{"formula": "P substituting for Al at the coincidence interface of Al-terminated θ-CuAl2(001) with Ti(0001)", "case": "lowest-energy site, 1 solute per 1.08 nm², 3:15 coincidence of surface cells, 15° rotation, Ti strained 0.1% and -3.6%", "xc": "DFT (r2SCAN)", "remark": "an idealized interface, with no sites tried inside the Ti; the partner has distorted; the host has moments that may be an artifact; the interface was relaxed in a higher electronic state", "shortest P-Cu distance from the solute [Å]": 2.41, "shortest P-Ti distance from the solute [Å]": 2.44, "shortest P-Al distance from the solute [Å]": 2.53, "Voronoi volume of the P solute [Å³]": 14.4}